Calculated properties

With DFT-HSE06, we obtain for wurtzite AlN alloyed with Ca and Ge at 4.17% and 4.17% of the cation sites, respectively (fully relaxed Al44Ca2Ge2N48 supercell, one special quasi-random structure) a low-frequency dielectric constant for E ⊥ c, clamped cell of 7.98 and an ε33^S (static) of 9.45.
Calculations on wurtzite Al0.67Sc0.33N with 18.8% Mg on the cation sublattice compensated by V_N on 6.25% of N sites (fully relaxed Al23Sc16Mg9N45 supercell, one special quasi-random structure) with DFT-r2SCAN yield a low-frequency dielectric constant for E ⊥ c, clamped cell of 9.40 and an ε33^S (static) of 13.33.
With r2SCAN+rVV10, we obtain for wurtzite Al0.75Sc0.25N alloyed with Zn and Si at 4.17% and 4.17% of the cation sites, respectively (fully relaxed Al32Sc12Si2Zn2N48 supercell, one special quasi-random structure) a low-frequency dielectric constant for E ⊥ c, clamped cell of 9.25 and an ε33^S (static) of 12.22.
With DFT-PBEsol, we obtain for wurtzite GaN alloyed with Zn and Nb at 4.17% and 2.08% of the cation sites, respectively (fully relaxed Ga45Zn2NbN48 supercell, one special quasi-random structure) (remark: not checked against measurements) a low-frequency dielectric constant for E ⊥ c, clamped cell of 10.58 and an ε33^S (static) of 11.90.
Calculations on wurtzite Al0.67Sc0.33N with Y on 8.33% of the cation sites ((0001) film at -1% biaxial strain, one quasi-random Al28Sc16Y4N48 cell) with r2SCAN+rVV10 (remark: not checked against measurements) yield a low-frequency dielectric constant for E ⊥ c, clamped cell of 10.01 and an ε33^S (static) of 13.26.
Calculations on wurtzite AlN with Zr on 6.25% of the cation sites and compensating vacancies on 2.08% of the cation sites ((0001) film at -3% biaxial strain, one quasi-random Al44Zr3N48 cell) with DFT-r2SCAN (remark: not checked against measurements) yield a low-frequency dielectric constant for E ⊥ c, clamped cell of 8.05 and an ε33^S (static) of 10.77.
Calculations on wurtzite AlN alloyed with In and Y at 12.5% and 12.5% of the cation sites, respectively (fully relaxed Al36In6Y6N48 supercell, one special quasi-random structure) with r2SCAN+rVV10 yield a low-frequency dielectric constant for E ⊥ c, clamped cell of 9.28 and an ε33^S (static) of 11.40.
With DFT-PBEsol, we obtain for wurtzite AlN alloyed with Zn and Si at 8.33% and 8.33% of the cation sites, respectively ((0001) film, biaxial strain ε = -1%, one quasi-random cation arrangement in an Al40Zn4Si4N48 cell) (remark: not checked against measurements) a low-frequency dielectric constant for E ⊥ c, clamped cell of 8.49 and an ε33^S (static) of 10.02.
With DFT-r2SCAN, we obtain for wurtzite AlN alloyed with Y at 33.3% of the cation sites ((0001) film, biaxial strain ε = 0%, one quasi-random cation arrangement in an Al32Y16N48 cell) (remark: not checked against measurements) a low-frequency dielectric constant for E ⊥ c, clamped cell of 10.40 and an ε33^S (static) of 13.89.
Calculations on wurtzite ZnO alloyed with Li and Sc at 25% and 25% of the cation sites, respectively (fully relaxed Zn24Li12Sc12O48 supercell, one special quasi-random structure) with DFT-PBEsol (remark: not checked against measurements) yield a low-frequency dielectric constant for E ⊥ c, clamped cell of 9.49 and an ε33^S (static) of 16.85.
Calculations on wurtzite Al0.75Sc0.25N alloyed with Ca and Zr at 2.08% and 2.08% of the cation sites, respectively (fully relaxed Al34Sc12ZrCaN48 supercell, one special quasi-random structure) with DFT-PBEsol yield a low-frequency dielectric constant for E ⊥ c, clamped cell of 9.89 and an ε33^S (static) of 13.30.
With DFT-HSE06, we obtain for wurtzite AlN with Mg on 4.17% of the cation sites and Ge on 4.17% of the cation sites (stress-free, one quasi-random Al44Mg2Ge2N48 cell) a low-frequency dielectric constant for E ⊥ c, clamped cell of 7.80 and an ε33^S (static) of 9.20.
Calculations on GaN (wurtzite), O content 6.25% of anion sites, compensating cation vacancies 2.08% of cation sites (fully relaxed Ga47N45O3 supercell) with DFT-HSE06 (remark: not checked against measurements) yield a low-frequency dielectric constant for E ⊥ c, clamped cell of 9.05 and an ε33^S (static) of 10.25.
Calculations on wurtzite AlN with Zn on 16.7% of the cation sites and Ti on 16.7% of the cation sites ((0001) film at +2% biaxial strain, one quasi-random Al32Zn8Ti8N48 cell) with r2SCAN+rVV10 (remark: not checked against measurements) yield a low-frequency dielectric constant for E ⊥ c, clamped cell of 10.32 and an ε33^S (static) of 13.41.
With DFT-PBEsol, we obtain for wurtzite AlN alloyed with Er at 16.7% of the cation sites (fully relaxed Al40Er8N48 supercell, one special quasi-random structure) a low-frequency dielectric constant for E ⊥ c, clamped cell of 9.39 and an ε33^S (static) of 11.73.
With DFT-r2SCAN, we obtain for wurtzite ZnO alloyed with Ca at 25% of the cation sites ((0001) film, biaxial strain ε = -3%, one quasi-random cation arrangement in a Zn36Ca12O48 cell) (remark: not checked against measurements) a low-frequency dielectric constant for E ⊥ c, clamped cell of 8.21 and an ε33^S (static) of 9.17.
With r2SCAN+rVV10, we obtain for wurtzite GaN alloyed with Ca and Ti at 8.33% and 8.33% of the cation sites, respectively ((0001) film, biaxial strain ε = -2%, one quasi-random cation arrangement in a Ga40Ca4Ti4N48 cell) (remark: not checked against measurements) a low-frequency dielectric constant for E ⊥ c, clamped cell of 10.23 and an ε33^S (static) of 12.84.
Calculations on wurtzite GaN alloyed with Ca and Nb at 16.7% and 8.33% of the cation sites, respectively (fully relaxed Ga36Ca8Nb4N48 supercell, one special quasi-random structure) with DFT (LDA) (remark: not checked against measurements) yield a low-frequency dielectric constant for E ⊥ c, clamped cell of 11.67 and an ε33^S (static) of 13.18.
With DFT-r2SCAN, we obtain for Al0.67Sc0.33N in the wurtzite structure with 4.17% C and 4.17% O anion substitution (fully relaxed Al32Sc16C2N44O2 supercell, one special quasi-random structure) a low-frequency dielectric constant for E ⊥ c, clamped cell of 9.61 and an ε33^S (static) of 14.09.
With DFT-r2SCAN, we obtain for wurtzite AlN with 6.25% Zn on the cation sublattice compensated by V_N on 2.08% of N sites (fully relaxed Al45Zn3N47 supercell, one special quasi-random structure) a low-frequency dielectric constant for E ⊥ c, clamped cell of 7.95 and an ε33^S (static) of 9.54.
Calculations on wurtzite AlN alloyed with Ca and Zr at 8.33% and 8.33% of the cation sites, respectively ((0001) film, biaxial strain ε = +1%, one quasi-random cation arrangement in an Al40Ca4Zr4N48 cell) with DFT-PBEsol (remark: not checked against measurements) yield a low-frequency dielectric constant for E ⊥ c, clamped cell of 9.73 and an ε33^S (static) of 12.50.
With DFT-PBEsol, we obtain for wurtzite AlN alloyed with B and Lu at 16.7% and 16.7% of the cation sites, respectively (fully relaxed Al32B8Lu8N48 supercell, one special quasi-random structure) a low-frequency dielectric constant for E ⊥ c, clamped cell of 10.69 and an ε33^S (static) of 14.62.
Calculations on wurtzite-type Al0.75Sc0.25N doped with silicon on 4.17% of the cation sites and carbon on 4.17% of the anion sites (fully relaxed Al34Sc12Si2C2N46 supercell, one special quasi-random structure) with r2SCAN+rVV10 yield a low-frequency dielectric constant for E ⊥ c, clamped cell of 9.26 and an ε33^S (static) of 12.52.
With DFT-PBEsol, we obtain for Hf-doped wurtzite GaN with Hf on 18.8% of cation sites and charge-compensating vacancies on 6.25% of cation sites (fully relaxed Ga36Hf9N48 supercell, one special quasi-random structure) (remark: not checked against measurements) a low-frequency dielectric constant for E ⊥ c, clamped cell of 11.12 and an ε33^S (static) of 16.31.